Computed values

## Bi₁₄O₁₄(TeO₃)₄TeSe₂ (Fmm2)
Meep, on r2SCAN+rVV10 with the gap of HSE06 results
extinction ratio of the wire grid at 248 nm: 52.3 dB
optical transmission through the wire-grid polarizer (WGP) at 248 nm: 40 %

## LiCaVO₄ (I-4)
r²SCAN results
density ρ: 3.14 g/cm3
E_coh: 5.65 eV/atom